formula  system  theory  ZPE correction [eV]
gaseous BClI2⁻  doublet, anion of: chlorodiiodoborane  ωB97X-D3(BJ)  0.131